Formula  Case  Functional  Remark  Result
anatase TiO2:Al (4 Al replacing Ti, 2 O vacancies, 12-formula-unit cell)  lowest-energy configuration in the search, zero-stress geometry, symmetry C2/c  LDA  not checked against measurements  calculated bandgap energy 3.14 eV
Ca-alloyed rock-salt MgO containing 1 Ca in place of Mg per 16 formula units  stress-free, space group Im-3m  HSE06 on r²SCAN+rVV10 geometries  not checked against measurements  calculated bandgap energy 6.46 eV
polar Pca2₁ Hf0.5Zr0.5O2 containing Sc on 6.25% of cation sites together with compensating O-site vacancies on 1.56% of O sites  (001) thin film, -1% epitaxial strain, one Hf15Zr15Sc2O63 SQS supercell, lowest unconstrained path found for ferroelectric switching of 32 f.u.  HSE06 on r²SCAN+rVV10 geometries  -  calculated bandgap energy (at the transition state) 5.27 eV
perovskite (SrTiO3)_4 containing 1 substitutional Zr at Ti positions  film orientation: (001), biaxial strain: +2%, SG: P1  LDA  not checked against measurements; for one orientation of the dopants  calculated bandgap energy 2.59 eV
wurtzite Al0.75Sc0.25N with 8.33% Mg and 8.33% Hf on the cation sublattice  zero stress, one Al28Sc12Hf4Mg4N48 special quasirandom structure (SQS)  LDA  the same calculation in HSE06 missed its lab check  calculated bandgap energy (counting any defect levels) 2.37 eV
polar Pca2₁ ZrO2 containing Fe on 18.8% of cation sites together with compensating O-site vacancies on 4.69% of O sites  zero stress, one Zr26Fe6O61 special quasirandom structure (SQS)  HSE06 on r²SCAN+rVV10 geometries  not checked against measurements  calculated bandgap energy (counting any defect levels) 3.35 eV
tetragonal (P42/nmc) HfO2  clamped to the polar phase's (011) plane at -3% biaxial strain, in its own lowest orientation  LDA  not checked against measurements; the tetragonal cell is distorted, and is tetragonal only on average  calculated bandgap energy 4.53 eV
Zr-doped layered hexagonal AlN with charge-compensating cation vacancies (Zr on 6.25%, vacancies on 2.08% of cation sites), layers held flat  zero stress, one Al44Zr3N48 special quasirandom structure (SQS)  r2SCAN  the same calculation in HSE06 missed its lab check  calculated bandgap energy (counting any defect levels) 3.22 eV
α-PbO2 phase of TiO2 with 1 calcium in place of titanium and 1 oxygen vacancy per 12 formula units  most favorable arrangement found, P1 symmetry, no external stress  HSE06 on r²SCAN+rVV10 geometries  not checked against measurements; the α-PbO2-type cell is partly reconstructed; the α-PbO2-type cell's phonons weren't tested  calculated bandgap energy 4.08 eV
scandium-doped ZrO2, monoclinic P21/c polymorph, 6.25% cation-site substitution, 1.56% of O sites vacant as compensation  +2% biaxial strain relative to the polar phase's (111) plane, lowest-energy orientation for this phase, one Zr30Sc2O63 SQS cell  HSE06 on r²SCAN+rVV10 geometries  not checked against measurements  calculated bandgap energy (counting any defect levels) 5.00 eV
rock salt GaN with Li on 2.08% of the cation sites and Zr on 4.17% of the cation sites  stress-free, one quasi-random Ga45Zr2LiN48 cell  r²SCAN+rVV10  the same calculation in HSE06 missed its lab check  calculated bandgap energy (counting any defect levels) 1.04 eV
wurtzite AlN with 16.7% Zn and 16.7% Zr on the cation sublattice  (0001) film, equibiaxial strain +1%, one SQS realization, cell contents Al32Zn8Zr8N48  HSE06 on r²SCAN+rVV10 geometries  this method missed its lab check  calculated bandgap energy (counting any defect levels) 2.97 eV
anatase TiO2  (112) film at 0% biaxial strain, space group I41/amd  PBEsol  not checked against measurements  calculated bandgap energy 2.14 eV
Si-doped brookite TiO2 (2 Si on Ti sites per 8 f.u.)  one quasi-random cell, stress-free, space group Pc  HSE06 on r²SCAN+rVV10 geometries  not checked against measurements; the brookite cell's phonons weren't tested  calculated bandgap energy 3.89 eV
zinc blende AlN with Zn on 33.3% of the cation sites and V on 16.7% of the cation sites  stress-free, one quasi-random Al24Zn16V8N48 cell  HSE06 on r²SCAN+rVV10 geometries  this method missed its lab check  calculated bandgap energy (counting any defect levels) 0.79 eV
tetragonal (P42/nmc) phase of HfO2 doped with Bi on 12.5% of cation sites, with 3.12% of the O sites vacant for charge compensation  zero stress, one Hf28Bi4O62 special quasirandom structure (SQS)  HSE06 on r²SCAN+rVV10 geometries  not checked against measurements; the tetragonal cell is distorted, and is tetragonal only on average  calculated bandgap energy (counting any defect levels) 4.50 eV
orthorhombic antipolar HfO2 (space group No. 61, Pbca) containing barium on 6.25% of its cation sites and charge-balancing oxygen vacancies on 3.12% of its O sites  zero stress, one Hf30Ba2O62 special quasirandom structure (SQS)  HSE06 on r²SCAN+rVV10 geometries  not checked against measurements  calculated bandgap energy (counting any defect levels) 5.75 eV
wurtzite GaN with Sc on 25% of the cation sites  (0001) film at 0% biaxial strain, one quasi-random Ga36Sc12N48 cell  r²SCAN+rVV10  the same calculation in HSE06 missed its lab check  calculated bandgap energy (counting any defect levels) 2.83 eV
cubic zinc-blende Al0.67Sc0.33N with 12.5% of the cations substituted by B  zero stress, one Al26Sc16B6N48 special quasirandom structure (SQS)  PBEsol  the same calculation in HSE06 missed its lab check  calculated bandgap energy (counting any defect levels) 1.79 eV
tetragonal (P42/nmc) Hf0.5Zr0.5O2 with B on 12.5% of the cation sites and compensating vacancies on 3.12% of the O sites  stress-free, one quasi-random Hf14Zr14B4O62 cell  r²SCAN+rVV10  not checked against measurements; the tetragonal cell is distorted, and is tetragonal only on average  calculated bandgap energy (counting any defect levels) 3.58 eV
perovskite (CaTiO3)_8 containing 5 substitutional Zr at Ti positions  one SQS supercell relaxed to zero stress, P1 symmetry  HSE06 on r²SCAN+rVV10 geometries  not checked against measurements  calculated bandgap energy 4.62 eV
hexagonal 4H polymorph of CdZrO3  P1, zero stress  HSE06 on r²SCAN+rVV10 geometries  not checked against measurements; the 4H hexagonal cell's phonons weren't tested  calculated bandgap energy 3.90 eV
La-doped wurtzite GaN with La on 16.7% of cation sites  (0001) film, equibiaxial strain -1%, one SQS realization, cell contents Ga40La8N48  r2SCAN  the same calculation in HSE06 missed its lab check  calculated bandgap energy (counting any defect levels) 1.67 eV
LaAlO3 in its perovskite form  (001) epitaxial film at a biaxial misfit strain of -3%, I4/mcm phase  PBEsol  not checked against measurements  calculated bandgap energy 2.96 eV